Simulation summary

PET-OMAD-S (machine-learned potential) gives ScGaAl (P6̄m2) a volume of 17.3 Å³/atom.